Computed values

Calculations on the band of the Si-O stretch of OH bonded to Si (the lower in wavenumber of 2 such; one mode per cell) at the reacting site after the step O-SiMe3* + SiH(NMe2)3 → O-SiH(NMe2)2* + SiMe3(NMe2) (earlier: SiMe3(NMe2) binds at O-H and loses NMe2 as HNMe2) on α-cristobalite SiO₂(101) surface with 4.9 single silanol groups per nm² (1.6 nm² per periodic cell) with rev-vdW-DF2 (remark: the product may have lower forms) yield a mean bond distance of the stretching bonds of 1.644 angstrom.
With r2SCAN+rVV10, we obtain for the band of the antisymmetric N-H stretch of weakly hydrogen-bonded NH2 bonded to Hf and Si (one mode per cell) at the reacting site before the step N-Hf(NH2)(NMe2)2* + NH3 → N-Hf(NH2)2(NMe2)* + HNMe2 (earlier: Hf(NMe2)4 binds at N-H and loses NMe2 as HNMe2, then NH3 replaces the grafted group's NMe2 with NH2, releasing HNMe2) on β-Si3N4(0001) with 6.0 NH2 and 6.0 NH per nm² (1.5 nm² cell) a mean bond distance of the stretching bonds of 1.016 angstrom, a Cartesian interatomic force constant along the bond of 40.3 eV/Å² and a H···N H-bond distance of 2.59 angstrom.